Task: estimate the DFT-r2SCAN result for an O atom (bonded to 2 In and 1 Ga; 2.77 Å from the defect) at interstitial H (charge -1; as a hydroxyl; nearest metals Zn at 2.4 Å, In at 2.6 Å, In at 2.6 Å, In at 2.9 Å and Zn at 3.2 Å) in amorphous InGaZnO4 of low density (4.75 g/cm³) (remark: not checked against measurements; a learned potential made the glass; it may ionize in a larger cell; metals trap two of the electrons, and in HSE06 such forms are almost never as stable as charge +1; without the cell's charged background, about 0.2 eV higher per unit of positive charge; with the core hole its sign may differ).
Answer: O 1s binding energy shift in the initial-state approximation, relative to the O mean in the pristine film 0.12 eV and O 1s binding energy shift in the initial-state approximation, relative to the same atom without the defect -0.06 eV